First-principles data

According to GGA-PBEsol, hcp scandium (P63/mmc) has a DOS within ~0.2 eV of EF of 1.936 states/eV per atom, a direction-averaged Drude plasma frequency of 3.925 eV, an ωp (basal plane) of 3.208 eV, an intraband plasma frequency ωp (E ∥ c) of 5.064 eV, a ρ0λ averaged over transport directions of 8.764 10⁻¹⁶ Ω m² and a (ρλ)_ab of 13.63 10⁻¹⁶ Ω m².